Computed values

[r2SCAN] Ba2Pt6GeSb (space group #166): formation energy from the elements = -0.7 eV per atom